Calculated properties

Task: estimate the DFT-PBE result for Cd6PAs3 (R-3m, No. 166).
Answer: formation energy 0.12 eV/atom

Q: What does DFT-PBE give for a sheet of WMo2ReS8?
A: The length of lattice vector a is 3.180 angstrom, the length of lattice vector b is 11.15 angstrom, the mean nearest-neighbour (NN) spacing is 2.398 angstrom and the thickness excluding van der Waals radii is 3.160 angstrom.

Q: What does optB86b-vdW give for Ga4TeSeS2 (P3m1, No. 156)?
A: The m_e* is 0.13 m0.

Task: estimate the SevenNet-l3i5 (machine-learned potential) result for B20 FeSi.
Answer: volume 11.0 Å³ per atom